1. cluster of 6 Ta atoms on the bare GaN(10-10) surface, most stable cluster geometry obtained, surface reaction not included: PBEsol (remark: the same calculation in r2SCAN+rVV10 missed its lab check; the intact adatom is only metastable; a larger cell may hold a lower, longer shape; rests on an intact structure that is metastable against reacting with the surface; the flat form isn't level) per-atom dissociation energy of the supported cluster into isolated adatoms 0.56 eV, detachment energy of one atom to an isolated adatom 0.84 eV
2. cluster of 5 Co atoms on the bare RuAl(110) surface, most stable cluster geometry obtained, surface reaction not included: r²SCAN+rVV10 (remark: this method missed its lab check; the program warned about an electronic state; the slab's magnetism may be an artefact) per-atom dissociation energy of the supported cluster into isolated adatoms 0.32 eV, per-atom atomization energy of the supported cluster, to free atoms and the bare surface 4.33 eV, energy cost of dividing into two surface-bound clusters with 3 and 2 atoms 1.22 eV